bimolecular surface reaction of Zn(C2H5) and MoOF4 adsorbates to Zn(C2H5)F and MoOF3 adsorbates on the (110) face of molybdenum | r2SCAN+rVV10//rev-vdW-DF2 (remark: the same calculation in rev-vdW-DF2 missed its lab check; only an estimate, as no saddle converged) | Ea relative to separately adsorbed reactants 1.10 eV
the reaction HI* + F* → HF* + I* on W(110) | optB88-vdW//rev-vdW-DF2 (remark: the same calculation in rev-vdW-DF2 missed its lab check) | Ea relative to separately adsorbed reactants 0.09 eV
surface reaction HCOOH* + Cl* ⟶ HCOO* + HCl* on the Ru(0001) slab | optB88-vdW//rev-vdW-DF2 (remark: the same calculation in rev-vdW-DF2 missed its lab check) | Ea relative to separately adsorbed reactants 0.89 eV
cyclo[CH(O)CHCHCHCH]* + O* → cyclo[CCHCH(O)CHCH]* + OH* on Ir(211) | r2SCAN+rVV10//rev-vdW-DF2 (remark: the same calculation in rev-vdW-DF2 missed its lab check; a much lower path may exist) | Ea relative to separately adsorbed reactants 2.16 eV
surface reaction RhCl(PF3)2(ads) + H(ads) → Rh(PF3)2(ads) + HCl(ads) on Rh(111) bearing 12.7 preadsorbed H per nm², 1.57 nm² cell | r2SCAN+rVV10//rev-vdW-DF2 (remark: the same calculation in rev-vdW-DF2 missed its lab check on clean surfaces' barriers; the slab's lower magnetic state isn't used) | Ea relative to separately adsorbed reactants 1.46 eV
elementary step Me-amd_ads + H2O2_ads → HMe-amd_ads + OOH_ads on the (111) facet of Cu, HMe-amd: N,N'-dimethylacetamidine, Me-amd: N,N'-dimethylacetamidinate | rev-vdW-DF2 (remark: this method missed its lab check; a lower minimum lies just before the saddle; the top lies below the separated reactants or products) | Ea relative to separately adsorbed reactants -0.07 eV
reaction Si3H8* + I* → SiH3SiH2SiH2* + HI* on Sc/Si-terminated ScSi(010) (axes c < a < b) | r2SCAN+rVV10//rev-vdW-DF2 (remark: the same calculation in rev-vdW-DF2 missed its lab check; the program warned about an electronic state; only an estimate, as no saddle converged) | Ea relative to separately adsorbed reactants 2.82 eV
TaBr* + H* → Ta* + HBr* on an Al-terminated Al3Ta(110) slab | optB88-vdW//rev-vdW-DF2 (remark: the same calculation in rev-vdW-DF2 missed its lab check; a lower minimum lies just before the saddle; the top lies below the separated reactants or products) | Ea relative to separately adsorbed reactants 2.08 eV
reaction Ir(EtCp)(cod)* + H* → Ir(cod)* + EtCpH* on Si-terminated IrSi(011) (axes b < a < c), EtCpH: 1-ethylcyclopentadiene, cod: 1,5-cyclooctadiene | optB88-vdW//rev-vdW-DF2 (remark: the same calculation in rev-vdW-DF2 missed its lab check; the path may rise further; the barrier may be far too high, as the path may not begin at the reactant's lowest pose; only an estimate, as no saddle converged) | Ea relative to separately adsorbed reactants 1.97 eV
reaction Al(CH3CH(CH2)CH3)3F* + TiF3* → Al(CH3CH(CH2)CH3)2F* + Ti(CH3CH(CH2)CH3)F3* on Al-terminated γ-TiAl(110) | optB88-vdW//rev-vdW-DF2 (remark: the same calculation in rev-vdW-DF2 missed its lab check) | Ea relative to separately adsorbed reactants 0.34 eV